Computed values

| Formula | Symmetry | System | Method | Remark | γ$_{surf}$ [J/m2] |
|---|---|---|---|---|---|
| Zn$_4$Cu$_4$Hf | I4/mmm | (100) face, 8.4 Å slab | rev-vdW-DF2 | doubtful: it includes the strain energy of another functional's geometry | 1.57 |